{"compound": "InP", "system": "carbon atom occupying an indium lattice site (C(In)), net charge +1 e", "method": "r2SCAN", "C–P interatomic distance (4 closest P neighbours) [Å]": 1.99, "stretching force constant between carbon and each of its 4 nearest phosphorus atoms [eV/Å²]": 3.5}
{"compound": "cubic AlP", "system": "carbon atom occupying an aluminum lattice site (C(Al)), net charge +1 e", "method": "PBEsol", "C–P interatomic distance (4 closest P neighbours) [Å]": 1.98, "stretching force constant between carbon and each of its 4 nearest phosphorus atoms [eV/Å²]": 4.6}